Computed values

When Sm2MoMn3Si4 in No. 115 is calculated with DFT (r2SCAN) (remark: 4f moments left out), the net spin moment is 0.2 μ_B/atom.
When Zr2Cr3Si5 in No. 46 is calculated with DFT (r2SCAN), the net spin moment is 0.0 μ_B/atom.
When SbSeS5 in No. 1 is calculated with r²SCAN+rVV10, the net spin moment is 0.0 μ_B/atom.
We ran DFT (r2SCAN) on Tl2SrAs2O7 in No. 5 and found that its net spin moment is 0.0 μ_B/atom.